r2SCAN + spin-orbit coupling run on Ti2GaC MAX phase, crystal structure from r2SCAN finished: product ρλ of resistivity and mean free path (constant mean free path, along a) = 12.5 ×10⁻¹⁶ Ω m², product ρλ of resistivity and mean free path (constant mean free path, along c) = 53.1 ×10⁻¹⁶ Ω m², product ρλ of resistivity and mean free path (constant mean free path, from the conductivity's mean over directions) = 16.8 ×10⁻¹⁶ Ω m²
HSE run on FeSi-type RhSi, crystal structure from r2SCAN finished: product ρλ of resistivity and mean free path (constant mean free path) = 93.4 ×10⁻¹⁶ Ω m²
r²SCAN run on CsCu4Se3 (No. 123), crystal structure from r2SCAN finished: product ρλ of resistivity and mean free path (constant mean free path, along a) = 24.0 ×10⁻¹⁶ Ω m², product ρλ of resistivity and mean free path (constant mean free path, along c) = 135 ×10⁻¹⁶ Ω m², product ρλ of resistivity and mean free path (constant mean free path, from the conductivity's mean over directions) = 33.1 ×10⁻¹⁶ Ω m²
RPBE run on Mo2CoB2 (No. 71) (remark: not checked against measurements) finished: product ρλ of resistivity and mean free path (constant mean free path, along a) = 10.8 ×10⁻¹⁶ Ω m², product ρλ of resistivity and mean free path (constant mean free path, along b) = 9.11 ×10⁻¹⁶ Ω m², product ρλ of resistivity and mean free path (constant mean free path, along c) = 14.5 ×10⁻¹⁶ Ω m², product ρλ of resistivity and mean free path (constant mean free path, averaged over directions) = 11.1 ×10⁻¹⁶ Ω m²
HSE run on ZrTi2O (No. 65), r²SCAN meta-GGA geometry, axes labelled b, a, c from longest to shortest finished: product ρλ of resistivity and mean free path (constant mean free path, along a) = 11.7 ×10⁻¹⁶ Ω m², product ρλ of resistivity and mean free path (constant mean free path, along b) = 14.8 ×10⁻¹⁶ Ω m², product ρλ of resistivity and mean free path (constant mean free path, along c) = 24.7 ×10⁻¹⁶ Ω m², product ρλ of resistivity and mean free path (constant mean free path, from the conductivity's mean over directions) = 15.5 ×10⁻¹⁶ Ω m²
GGA-PBEsol run on SrNi2Ge (P63/mmc) (remark: not checked against measurements) finished: product ρλ of resistivity and mean free path (constant mean free path, along a) = 7.32 ×10⁻¹⁶ Ω m², product ρλ of resistivity and mean free path (constant mean free path, along c) = 76.3 ×10⁻¹⁶ Ω m², product ρλ of resistivity and mean free path (constant mean free path, averaged over directions) = 10.5 ×10⁻¹⁶ Ω m²
r²SCAN run on δ-Ni2Al3 (P-3m1) (remark: not checked against measurements) finished: product ρλ of resistivity and mean free path (constant mean free path, along a) = 12.3 ×10⁻¹⁶ Ω m², product ρλ of resistivity and mean free path (constant mean free path, along c) = 20.7 ×10⁻¹⁶ Ω m², product ρλ of resistivity and mean free path (constant mean free path, averaged over directions) = 14.3 ×10⁻¹⁶ Ω m²
r²SCAN run on Ni3Ti-type ZrPd3, crystal structure from r2SCAN finished: product ρλ of resistivity and mean free path (constant mean free path, along a) = 41.5 ×10⁻¹⁶ Ω m², product ρλ of resistivity and mean free path (constant mean free path, along c) = 24.7 ×10⁻¹⁶ Ω m², product ρλ of resistivity and mean free path (constant mean free path, from the conductivity's mean over directions) = 33.8 ×10⁻¹⁶ Ω m²
r²SCAN run on Zr4NiP (P4/mcc), r2SCAN structure finished: product ρλ of resistivity and mean free path (constant mean free path, along a) = 20.1 ×10⁻¹⁶ Ω m², product ρλ of resistivity and mean free path (constant mean free path, along c) = 15.3 ×10⁻¹⁶ Ω m², product ρλ of resistivity and mean free path (constant mean free path, from the conductivity's mean over directions) = 18.2 ×10⁻¹⁶ Ω m²
GGA-PBEsol run on LiPt2 (No. 227), crystal structure from r2SCAN finished: product ρλ of resistivity and mean free path (constant mean free path) = 12.7 ×10⁻¹⁶ Ω m²
LAK run on Ni2ZnGe (Fm-3m), r2SCAN structure finished: product ρλ of resistivity and mean free path (constant mean free path) = 7.19 ×10⁻¹⁶ Ω m²
r2SCAN + spin-orbit coupling run on Ta4AlC3 (P63/mmc), r2SCAN structure finished: product ρλ of resistivity and mean free path (constant mean free path, along a) = 17.4 ×10⁻¹⁶ Ω m², product ρλ of resistivity and mean free path (constant mean free path, along c) = 27.8 ×10⁻¹⁶ Ω m², product ρλ of resistivity and mean free path (constant mean free path, from the conductivity's mean over directions) = 19.9 ×10⁻¹⁶ Ω m²
r2SCAN (VASP) run on L12 Al3Sc (No. 221) (remark: not checked against measurements) finished: product ρλ of resistivity and mean free path (constant mean free path) = 13.1 ×10⁻¹⁶ Ω m²
LAK run on YCI (No. 12), r2SCAN-optimized geometry with lattice parameters b < a < c (remark: without dispersion, so weakly bound layers or chains may lie too far apart) finished: product ρλ of resistivity and mean free path (constant mean free path, from the conductivity's mean over directions) = 36.4 ×10⁻¹⁶ Ω m²
r²SCAN run on HfReSi (No. 189), crystal structure from r2SCAN finished: product ρλ of resistivity and mean free path (constant mean free path, along a) = 60.8 ×10⁻¹⁶ Ω m², product ρλ of resistivity and mean free path (constant mean free path, along c) = 20.1 ×10⁻¹⁶ Ω m², product ρλ of resistivity and mean free path (constant mean free path, from the conductivity's mean over directions) = 36.3 ×10⁻¹⁶ Ω m²
HSE run on rock salt ZrP, crystal structure from r2SCAN finished: product ρλ of resistivity and mean free path (constant mean free path) = 9.54 ×10⁻¹⁶ Ω m²
GGA-PBEsol run on β-Ni3Sb, crystal structure from r2SCAN (remark: the lattice has imaginary phonons at 295 K in one or more functionals) finished: product ρλ of resistivity and mean free path (constant mean free path) = 6.77 ×10⁻¹⁶ Ω m²
HSE run on BaCu2Ga (No. 166), crystal structure from r2SCAN finished: product ρλ of resistivity and mean free path (constant mean free path, along a) = 10.7 ×10⁻¹⁶ Ω m², product ρλ of resistivity and mean free path (constant mean free path, along c) = 48.1 ×10⁻¹⁶ Ω m², product ρλ of resistivity and mean free path (constant mean free path, from the conductivity's mean over directions) = 14.4 ×10⁻¹⁶ Ω m²
r²SCAN run on B2 OsAl, crystal structure from r2SCAN finished: product ρλ of resistivity and mean free path (constant mean free path) = 5.58 ×10⁻¹⁶ Ω m²
r²SCAN run on LaIrP (No. 109), crystal structure from r2SCAN finished: product ρλ of resistivity and mean free path (constant mean free path, along a) = 17.6 ×10⁻¹⁶ Ω m², product ρλ of resistivity and mean free path (constant mean free path, along c) = 24.5 ×10⁻¹⁶ Ω m², product ρλ of resistivity and mean free path (constant mean free path, from the conductivity's mean over directions) = 19.5 ×10⁻¹⁶ Ω m²
r2SCAN + spin-orbit coupling run on stannite-type Cu2ZnGeTe4, crystal structure from r2SCAN (remark: without dispersion, so weakly bound layers or chains may lie too far apart; its Fermi surface is small, so slight doping could change this greatly; it has a gap, or nearly one, in some functional, so may be no metal) finished: product ρλ of resistivity and mean free path (constant mean free path, along a) = 330 ×10⁻¹⁶ Ω m², product ρλ of resistivity and mean free path (constant mean free path, along c) = 364 ×10⁻¹⁶ Ω m², product ρλ of resistivity and mean free path (constant mean free path, from the conductivity's mean over directions) = 341 ×10⁻¹⁶ Ω m²
r2SCAN + spin-orbit coupling run on Ta2CrB2 (P4/mbm), r2SCAN structure finished: product ρλ of resistivity and mean free path (constant mean free path, along a) = 37.6 ×10⁻¹⁶ Ω m², product ρλ of resistivity and mean free path (constant mean free path, along c) = 23.9 ×10⁻¹⁶ Ω m², product ρλ of resistivity and mean free path (constant mean free path, from the conductivity's mean over directions) = 31.6 ×10⁻¹⁶ Ω m²
HSE run on CrSi2-type HfSn2, crystal structure from r2SCAN finished: product ρλ of resistivity and mean free path (constant mean free path, along a) = 15.1 ×10⁻¹⁶ Ω m², product ρλ of resistivity and mean free path (constant mean free path, along c) = 19.1 ×10⁻¹⁶ Ω m², product ρλ of resistivity and mean free path (constant mean free path, from the conductivity's mean over directions) = 16.3 ×10⁻¹⁶ Ω m²
LAK run on hexagonal Pd2Si (remark: not checked against measurements) finished: product ρλ of resistivity and mean free path (constant mean free path, along a) = 21.3 ×10⁻¹⁶ Ω m², product ρλ of resistivity and mean free path (constant mean free path, along c) = 14.4 ×10⁻¹⁶ Ω m², product ρλ of resistivity and mean free path (constant mean free path, averaged over directions) = 18.3 ×10⁻¹⁶ Ω m²